DFT results

crystal & space group & system & method & remark & result \\
\hline
(0001)-oriented β-Si$_3$N$_4$ with 6.0 NH$_2$ and 6.0 NH surface species per nm² & - & band of the wag of NH2 bonded to Hf and Si (the higher in wavenumber of 2 such; one mode per cell) at the reacting site after the step N-H* + N-Hf(NH2)3* → (N)2Hf(NH2)2* + NH3 (earlier: HfCl4 binds at N-H and loses Cl as HCl, then NH3 replaces the grafted group's Cl with NH2, releasing HCl (three times)), simulation cell of 1.5 nm² & DFT-PBEsol & not checked against measurements; the product may have lower forms & infrared intensity (per cell, field normal to the surface) 0.8 km/mol \\
zinc-blende Si$_{0.5}$Ge$_{0.5}$ & - & substitutional silver impurity at the silicon site (Ag$_{\mathrm{Si}}$), an ordered alloy, charge 0, spin 1/2, about Cs symmetry, nucleus: Ge with 3 Si at 2.36 to 2.38 Å and 1 Ag at 2.47 Å, 4.09 Å from the atom with the most spin & r2SCAN on HSE06 geometries & not the lowest state that a search found; not HSE06's ground state; may be spin-contaminated; sensitive to the k-mesh; rough, as it's sensitive to the k-mesh; the isotropic part lacks core polarization & isotropic ⁷³Ge hyperfine coupling a -31.7 MHz; axial ⁷³Ge hyperfine coupling b (A∥ = a + 2b) -7.37 MHz \\
C at an interstitial site near the interface of nitrided SiO$_2$ on 4H-SiC(11$\bar{2}$0) & - & a-SiO$_2$ at 0.9 Å from interface 2, charge state +2: 1 N, charge state -2: 1 H + 1 O + 2 Si & TASK & one site in one model; the same calculation in HSE06 missed its lab check & effective correlation energy U (charge +1) 0.40 eV \\
bare Cu(110) substrate & - & ordered monolayer of the amine C6H7N (R-NH2 → RNH2*, R = phenyl), 3.19 molecules/nm², 2 per cell & rev-vdW-DF2 & - & mean number of bonds to the surface 1 per molecule; mean bond length from the molecule's N to the surface's Cu 2.12 Å \\
O on As's site near the interface of Al2O3 on As-terminated In0.5Ga0.5As(001) & - & 4.4 Å into the In0.5Ga0.5As from interface 1, the upper As-terminated (001) face of In0.5Ga0.5As against Al2O3, at a site bonded to 2 Ga + 2 In & DFT-HSE06 & one site in one model; a metastable level; includes a wider rearrangement of the stack; this method missed its lab check; includes rebonding & mass-weighted displacement ΔQ between the charge states (0/-1) 16.1 amu^½ Å \\
clean Cu$_2$O(111) & - & surface Cu atom (bonded to O; 3.0 Å below the adsorbate-free surface's top heavy atom; one of 3 alike) beside reacted GaEt3 (split into C4H10Ga (on O) and C2H5CuO (with CuO from the slab, with no bond to the surface)), adsorbate coverage of 0.81 per nm² & HSE06 ΔSCF on r2SCAN+rVV10 geometries & its lab check passed, but had no case like this; another termination may be more stable; the surface is metastable, as it has a lower form; includes a rearrangement of the slab; other products may be lower; less sure for a transition metal in a compound & core-level Cu 2p3/2 binding-energy shift (relative to the substrate's own line) -0.03 eV \\
gas-phase dissociative ionization e⁻ + NbF5(NCMe) → NbF4(NCMe)⁺ + F + 2 e⁻ & - & NCMe: acetonitrile & PBE0-D3(BJ)//ωB97X-D3(BJ) & not checked against measurements & thermochemical threshold energy at 0 K 11.96 eV \\
orthorhombic GeSe & - & substitutional niobium impurity at the germanium site (Nb$_{\mathrm{Ge}}$), optimal growth conditions for doping, Nb at -2.13 eV and Ge at 0 eV on a chemical-potential scale where the pure elements are 0 & r2SCAN+rVV10 with HSE06 band edges & not checked against measurements & formation energy with Fermi level at valence band top (charge +3) 1.81 eV; formation energy with Fermi level at valence band top (charge +2) 1.77 eV; formation energy with Fermi level at valence band top (charge +1) 1.88 eV; formation energy with Fermi level at valence band top (charge 0) 2.33 eV; formation energy with Fermi level at valence band top (charge -1) 3.45 eV; formation energy with Fermi level at valence band top (charge -2) 4.79 eV \\
perovskite SrZrO3 with 1 Mg for Zr and 2 La for Sr in 8 formula units & - & lowest arrangement found, stress-free, space group P1, pseudocubic axes a ≤ b ≤ c & DFT-PBEsol & not checked against measurements; includes local shifts around the defects & mean polar displacement of Zr along a 0.001 Å; mean polar displacement of Zr along b 0.010 Å; mean polar displacement of Zr along c 0.011 Å \\
the aqueous cleavage of the Sc-O bond of Sc(OH)2(H2O)-OSi(OH)3 (a cluster model of a silicate of Sc) by acid hydrolysis with H3O⁺ & - & 3 further explicit waters, etchant at 1 mol/L, hydrolysis & r2SCAN-D4/SMD//B3LYP-D4 & this method missed its lab check; includes the metal's uptake of water; the metal may hold too few waters; forms with a further bridge, which can be much lower, were left out & Gibbs energy of the reactant complex relative to the separated reactants (25 °C) -75.9 kJ/mol; Gibbs energy of the transition state relative to the separated reactants (Sc-O breaks, 25 °C) -26.2 kJ/mol; Gibbs energy of the product complex relative to the separated reactants (25 °C) -61.6 kJ/mol \\
diamond cubic Si & - & defect pair of a substitutional gold impurity and lithium in an interstitial position (Au$_{\mathrm{Si}}$–Li$_{\mathrm{i}}$), charge +1, spin 3/2, about C3v symmetry, nucleus: Au with 4 Si at 2.42 to 2.47 Å and 1 Li at 2.47 Å, part of the defect and with the most spin & DFT-HSE06 & transition-metal guests' couplings missed their lab check; the ground state is unsure; the orbital term is left out, and may be large & principal ¹⁹⁷Au hyperfine value (smallest in size) -27.7 MHz; principal ¹⁹⁷Au hyperfine value (middle in size) -29.3 MHz; principal ¹⁹⁷Au hyperfine value (largest in size) -29.3 MHz; core-polarization part of the isotropic ¹⁹⁷Au hyperfine coupling -3.34 MHz \\
RuAl(110) bearing 4.0 F per nm² on the terrace & - & etch step *RuF4 + *F → RuF5(g) (the Ru is an adatom, and takes F from the terrace), cell area 1.00 nm² & RPBE//r2SCAN+rVV10 & not checked against measurements; its electronic state is in doubt; r2SCAN+rVV10's magnetism here may be an artefact & reaction energy (to the adsorbed product in its lowest form found) 1.32 eV \\
a-InGaZnO$_4$ (6.9 OH/nm²) & - & C atom (in C6H16HfN2; bonded to 3 H and C; 0.6 Å below the adsorbate-free surface's top heavy atom) of the adsorbed product of the step O-H* + O-Hf(NEtMe)3* → (O)2Hf(NEtMe)2* + HNEtMe (earlier: Hf(NEtMe)4 binds at O-H and loses NEtMe as HNEtMe), adsorbate coverage of 0.86 per nm² & r2SCAN on r2SCAN+rVV10 geometries & one small patch, and a learned potential made the glass; the surface is metastable, as it has a lower form; the product may have lower forms & Bader charge of C (ground state) -0.05 e; Bader charge of C (with the core hole, counting its charge) -1.15 e; adsorbate's gain of Bader electrons with the core hole (which overstates the charge transfer) 0.09 \\
wurtzite GaN & P63mc & B on Ga's site next to interstitial F, charge 0, C1 but nearly Cs symmetry & PBEsol at r2SCAN's lattice & - & bond length B-F (at the defect) 1.395 Å \\
gas-phase oxidative addition of N$_2$H$_4$ to the N,N'-dimethylacetamidinate complex Ir(Me-amd)(CO)$_2$, forming Ir(Me-amd)(NH$_2$)$_2$(CO)$_2$ & - & Me-amd: N,N'-dimethylacetamidinate & transition-state theory with Eckart tunneling on PW6B95-D3(BJ)//ωB97X-D3(BJ) & the same calculation in ωB97M-V missed its lab check on rates; spin-contaminated; may be far slower at low pressure & log10 of the rate constant in cm³ molecule⁻¹ s⁻¹ (100 °C, high-pressure limit) -43.6; log10 of the rate constant in cm³ molecule⁻¹ s⁻¹ (200 °C, high-pressure limit) -37.6; log10 of the rate constant in cm³ molecule⁻¹ s⁻¹ (300 °C, high-pressure limit) -33.7; log10 of the rate constant in cm³ molecule⁻¹ s⁻¹ (400 °C, high-pressure limit) -30.8 \\
(Nb, N) co-substituted perovskite SrZrO$_3$ (1 Nb on Zr sites and 1 N on O sites per 8 formula units) & - & most stable configuration found, fully relaxed cell, P1 symmetry & HSE06 on r2SCAN+rVV10 geometries & not checked against measurements & theoretical band gap 4.20 eV \\
α-AlF3(11-20) & - & ligand transfer F* + B(CH3)3 → CH3* + BF(CH3)2, which hands CH3 to a top Al atom (originally bonded to 5 F), 1.39 nm² cell & r2SCAN+rVV10 & - & C-Al distance at the transition state (a bond that the reaction forms) 1.99 Å; B-F distance at the transition state (a bond that the reaction forms) 1.48 Å; B-C distance at the transition state (a bond that the reaction breaks) 2.34 Å; F-Al distance at the transition state (a bond that the reaction breaks) 1.90 Å; lower bound on the transition state's imaginary frequency 186 cm-1 \\
Ga vacancy near the SiO$_2$/Al$_{0.25}$Ga$_{0.75}$N interface, polar faces & - & in Al$_{0.25}$Ga$_{0.75}$N, 3.9 Å from interface 2 (Al$_{0.25}$Ga$_{0.75}$N (000$\bar{1}$), N face, against SiO$_2$), 4 N neighbours & HISS & one site in one model; the defect moves or rebonds away from this site; includes a wider rearrangement of the stack; not converged with the cell's size; the same calculation in HSE06 missed its lab check & effective correlation energy U (charge +3) 0.90 eV \\
V_O–H complex near the a-ZrO$_2$/a-SiO$_2$ interface & - & 1.2 Å into the a-ZrO$_2$ from interface 1 & TASK & one site in one model; a metastable level in HSE06; the passivant doesn't stay bonded at the defect; includes a wider rearrangement of the stack; the same calculation in HSE06 missed its lab check & transition level above valence band of amorphous ZrO2 (+2/+1) 2.06 eV \\
cassiterite (O$_2$Sn) & - & defect pair of a substitutional aluminum impurity at the tin site and a substitutional aluminum impurity at the tin site (Al$_{\mathrm{Sn}}$–Al$_{\mathrm{Sn}}$), lowest-energy configuration for each charge state & HSEsol & not checked against measurements & relaxation volume (charge -1, Fermi level at the valence band top) -13.8 Å³; relaxation volume (charge -1, Fermi level at the conduction band bottom) -22.4 Å³ \\
MgO & Fm-3m & Li on Mg's site next to a vacancy of Mg, charge 0, spin 1/2, about C2v symmetry & DFT-HSE06 & - & net spin on all the Li atoms 0.01 electrons; net spin on all the Mg atoms -0.01 electrons; net spin on all the O atoms 1.00 electrons \\
HfZrO4 & Pc & Ta on Hf's site next to a vacancy of O, an ordered alloy, in its lowest form at each charge & DD-r2SCAN & the supercell may bias an open shell's anisotropy; not checked against measurements & slope of the formation energy with tensile biaxial strain in the (001) plane (charge 0) 44 meV/%; slope of the formation energy with tensile strain under uniaxial stress along [100] (charge 0) 17 meV/% \\
amorphous SiO$_2$ with a surface OH density of 4.1 nm⁻² & - & band of the bend of OH bonded to Hf and Si (the lower in wavenumber of 2 such; one mode per cell) at the reacting site before the step (O)2HfCl2* + H2O → (O)2HfCl(OH)* + HCl (earlier: HfCl4 binds at O-H and loses Cl as HCl, then the grafted group loses Cl as HCl to another O-H), simulation cell of 1.5 nm² & r2SCAN+rVV10 & not checked against measurements; one small patch, and a learned potential made the glass; less sure, as it couples to atoms that were held & infrared intensity (per cell, field normal to the surface) 14 km/mol \\
the reaction H2* → 2 H* on Si-terminated NiSi2(111) precovered with 7.8 Cl per nm² & - & 1.15 nm² cell & rev-vdW-DF2 & a stray imaginary mode, so a lower structure may lie near; DFT didn't follow the whole path & H-H distance in the transition state (breaking bond) 0.77 Å; magnitude of the transition state's imaginary frequency (rigid slab) 339 cm-1; net Bader charge on the adsorbate in the transition state 0.01 e; zero-point correction to the forward barrier 0.04 eV \\